According to rev-vdW-DF2, trigonal In₂As₂TeSSe₄ (P3m1) (1:1 superlattice) has a formation energy from the elements of -0.27 eV atom⁻¹. At the PBEsol level, CdTiAl2 (P4/mmm) shows a formation energy from the elements of -0.26 eV atom⁻¹. At the PBEsol level, Ru2Al3 (I4/mmm) shows a formation energy from the elements of -0.68 eV atom⁻¹. According to MACE-MPA-0 (machine-learned potential), monoclinic Bi₂Sn₄RbCs₃Sb₂ (Pm) (2:2 superlattice) has a formation energy from the elements of -0.31 eV atom⁻¹. At the PBEsol level, monoclinic GaAlTeSSe (Pc) (2:2 superlattice) shows a formation energy from the elements of -0.60 eV atom⁻¹. At the r2SCAN level, tetragonal IrHf (P4/mmm) shows a formation energy from the elements of -1.01 eV atom⁻¹. When IrHf (phase not stated) is measured, the formation enthalpy is -196.1 kJ/mol (crystal structure not reported). According to optPBE-vdW, tetragonal ZnAlAu (P4/mmm) (4:4 superlattice) has a formation energy from the elements of -0.30 eV atom⁻¹. According to MACE-MPA-0 (machine-learned potential), orthorhombic PdNiCo₈ (Pmmn) (2:2 superlattice) has a formation energy from the elements of 0.04 eV atom⁻¹. According to AM05, MoPdCoNiGe2 (P4mm) (1 + 1 superlattice) (remark: doubtful: it includes the strain energy of another functional's geometry) has a formation energy from the elements of -0.26 eV atom⁻¹. At the PBEsol level, orthorhombic SnNiLaGe (Cmcm) shows a formation energy from the elements of -0.77 eV atom⁻¹. According to PBEsol, rutile cobalt(II) fluoride has a formation energy from the elements of -1.65 eV atom⁻¹. Measurements on it find a formation enthalpy of -671.5 kJ/mol (298.15 K). At the TM level, Nb2IrPtSi2 (Pmc21) (1 + 1 superlattice) (remark: doubtful: it includes the strain energy of another functional's geometry) shows a formation energy from the elements of -0.93 eV atom⁻¹. At the PBEsol level, tetragonal NiPd₂Ta (I4/mmm) shows a formation energy from the elements of -0.44 eV atom⁻¹. According to MS-PBEl, orthorhombic PtNbGe (Pnma) (remark: doubtful: it includes the strain energy of another functional's geometry) has a formation energy from the elements of -0.65 eV atom⁻¹. At the r2SCAN level, rhombohedral Cd₃Zn₃Co₂Mg₄ (R3̄m) (2:2 superlattice) (remark: doubtful) shows a formation energy from the elements of 0.02 eV atom⁻¹. At the r²SCAN-L level, monoclinic GaAlRe₂Si₂ (P2₁/m) (2:2 superlattice) shows a formation energy from the elements of -0.35 eV atom⁻¹. According to PBEsol, tetragonal Ni₂Co₂ZrMg (P4̄m2) (2:2 superlattice) has a formation energy from the elements of -0.33 eV atom⁻¹. At the r2SCAN level, tetragonal ordered InSe₀.₅S₀.₅ (P4/mmm) (1:1 superlattice) shows a formation energy from the elements of -0.54 eV atom⁻¹. At the PET-OMAD-S (machine-learned potential) level, WC2 (R-3m) shows a formation energy from the elements of 0.87 eV atom⁻¹. At the HSE06 level, AgCu3Au3In (P-6m2) (1 + 1 superlattice) (remark: doubtful: it includes the strain energy of another functional's geometry) shows a formation energy from the elements of -0.05 eV atom⁻¹. At the HSE06 level, Ba4CuAuAs2 (P4/nmm) (2 + 2 superlattice) shows a formation energy from the elements of -0.88 eV atom⁻¹. At the AM05 level, tetragonal RhCoBaAs₂ (I4̄m2) (remark: doubtful: it includes the strain energy of another functional's geometry) shows a formation energy from the elements of -0.70 eV atom⁻¹. At the PBEsol level, hexagonal NiCoLa₂ (P6̄m2) (2:2 superlattice) shows a formation energy from the elements of -0.18 eV atom⁻¹. According to r2SCAN, monoclinic SnPbCdZnK₂Rb₂ (Cm) (1:1 superlattice) has a formation energy from the elements of -0.25 eV atom⁻¹. At the PET-OMAD-S (machine-learned potential) level, SrCaAg2AsP (P-3m1) (2 + 2 superlattice) shows a formation energy from the elements of -0.78 eV atom⁻¹. At the vdW-DF2 level, monoclinic Cu₃TiHf (P2₁/m) (2:2 superlattice) (remark: doubtful: it includes the strain energy of another functional's geometry) shows a formation energy from the elements of -0.07 eV atom⁻¹. According to LDA, Hf3Zr3Pt4Ni2 (Pm) (1 + 1 superlattice) (remark: doubtful: it includes the strain energy of another functional's geometry) has a formation energy from the elements of -0.89 eV atom⁻¹. According to HSE06, tetragonal Ru₂ZrSiGe (P4/mmm) (1:1 superlattice) has a formation energy from the elements of -0.79 eV atom⁻¹. At the rev-vdW-DF2 level, h-Al₂Ti (remark: doubtful: it includes the strain energy of another functional's geometry) shows a formation energy from the elements of -0.43 eV atom⁻¹. According to PBEsol, LN-type zinc metatitanate has a formation energy from the elements of -2.42 eV atom⁻¹. When ZnTiO3 (R-3) is measured, the formation enthalpy is -309.1 kcal/mol (298 K). At the PBEsol level, trigonal LuY (P3̄m1) (2:2 superlattice) shows a formation energy from the elements of 0.01 eV atom⁻¹. At the r2SCAN level, cubic Sn₂Ir (Fm3̄m) shows a formation energy from the elements of -0.31 eV atom⁻¹.